formula  system  functional  remark  smallest-magnitude principal value of the ⁴⁵Sc hyperfine tensor [MHz]  middle-magnitude principal ⁴⁵Sc HFCC [MHz]  largest-magnitude principal value of the ⁴⁵Sc hyperfine tensor [MHz]  ⁴⁵Sc hyperfine A$_{iso}$ (core-polarization term) [MHz]
4H-carborundum  B$_\text{Si}$-Sc$_\text{Si}$ pair, 4H polytype, charge -1, spin 1/2, on the hexagonal site of Si and the quasi-cubic site of Si, about Cs symmetry, nucleus: Sc with 5 C at 2.09 to 2.81 Å, part of the defect, 2.15 Å from the atom with the most spin  hybrid DFT (HSE06)  transition-metal guests' couplings missed their lab check  69.5  72.1  166  -15.2
wurtzite gallium(III) nitride  Ca$_\text{Ga}$-Sc$_\text{Ga}$ pair, charge 0, spin 1/2, about C1 symmetry, nucleus: Sc with 4 N at 2.01 to 2.08 Å, part of the defect, 4.9 Å from the atom with the most spin  hybrid DFT (HSE06)  transition-metal guests' couplings missed their lab check  -0.08  0.20  -0.28  -0.01